Simulation summary

Crystal, System, Method, Shortest distance from the molecule's H to the surface's Zr [Å], Net Bader charge of the adsorbed molecule [e]
product state of O-H* + MoOCl4 → O-MoOCl3* + HCl on hydroxylated monoclinic ZrO2(-111) (4.5 bridging OH nm⁻²), "H2 adsorbed, 1.33 nm² supercell", r2SCAN+rVV10, 2.60, 0.01